Calculated properties

* Ti2Mo2C3 in C2/m, Be in dilute solid solution: r2SCAN meta-GGA enthalpy of solution of Be substituting for C 1.87 eV, solution energy of Be on the C site at saturation 2.37 eV, volume change per Be atom substituting for C 3.8 Å³
* ZrTa3C4 in I4/mmm, dilute Be solute: r2SCAN meta-GGA enthalpy of solution of Be substituting for C 1.62 eV, solution energy of Be on the C site at saturation 1.88 eV, volume change per Be atom substituting for C 4.0 Å³